Computed values

* CaZrAsN (P4/nmm, tetragonal): mBJ calculated offset of the smallest direct gap above E_g from the modified Becke–Johnson (mBJ) potential 0.00 eV
* KSi3AsS5 (P1, triclinic): mBJ calculated offset of the smallest direct gap above E_g from the modified Becke–Johnson (mBJ) potential 0.04 eV
* KNaPdTe2 (Pmmn, orthorhombic): mBJ calculated offset of the smallest direct gap above E_g from the modified Becke–Johnson (mBJ) potential 0.78 eV